Simulation summary

compound & space group & case & method & enthalpy of mixing [meV per atom] & regular solution parameter Ω [eV per shared site] & calculated density [g cm⁻³] & V/V$_{Vegard}$ − 1 [%] \\
\hline
Cr$_{0.75}$Ta$_{2.25}$B$_4$ & Immm, orthorhombic & configurationally random alloy & r2SCAN & 36.0 & 0.448 & 11.72 & 1.7 \\